Calculated properties

At the GGA-PBEsol level, Ga-Gd co-doped wurtzite AlN with 4.17% Ga and 4.17% Gd on the cation sites (stress-free, one quasi-random Al44Ga2Gd2N48 cell) (remark: the same calculation in r2SCAN+rVV10 missed its lab check) shows an optical permittivity perpendicular to c of 4.79 and an optical permittivity along c of 4.98.

According to r2SCAN meta-GGA, Na-B co-doped wurtzite ZnO with 16.7% Na and 16.7% B on the cation sites (stress-free, one quasi-random Zn32Na8B8O48 cell) (remark: the same calculation in r2SCAN+rVV10 missed its lab check) has an optical permittivity perpendicular to c of 3.60 and an optical permittivity along c of 3.69.